Computed values

bulk diffusion of Bi in Rh / PBEsol (remark: the same calculation in r2SCAN missed its lab check) / E(substitutional Bi) − E(most stable Bi state there) 0.00 eV / energy of the Bi_Rh–v_Rh pair above the most favourable Bi configuration there 1.40 eV